Computed values

Within harmonic transition-state theory on r2SCAN+rVV10//rev-vdW-DF2, the reaction Ru(acac)3* → Ru(CH3C(O)CHC(CH2)O)(acac)2* + H* on Ru(0001) precovered with 3.8 NH per nm² (1.59 nm² cell, acac: acetylacetonate) (remark: the same calculation in rev-vdW-DF2 missed its lab check on clean surfaces' barriers; may be too fast, as any rise to the separated fragments isn't counted) is found to have a log10 of the forward rate constant in s⁻¹ (200 °C) of 13.0, a log10 of the forward rate constant in s⁻¹ (300 °C) of 13.1 and a log10 of the forward rate constant in s⁻¹ (400 °C) of 13.1. Within harmonic transition-state theory on rev-vdW-DF2, the reaction Mo(N(CH3)2)4* → Mo(N(CH3)2)3* + N(CH3)2* on Mo(110) precovered with 11.4 O per nm² (lateral cell area: 1.75 nm²) (remark: this method missed its lab check on clean surfaces' barriers; includes a transfer of charge that depends on the cell, and is probably overstated; an adsorbed state may be short-lived; it may split as it lands; the layer has a lower arrangement that the search missed; the saddle has no imaginary mode on a rigid slab; the layer rearranges into a higher form than its reference, and a lower one may exist; getting through the layer probably has a higher barrier; may be too fast, as any rise to the separated fragments isn't counted) is found to have a log10 of the forward rate constant in s⁻¹ (200 °C) of 4.1, a log10 of the forward rate constant in s⁻¹ (300 °C) of 4.7 and a log10 of the forward rate constant in s⁻¹ (400 °C) of 5.1.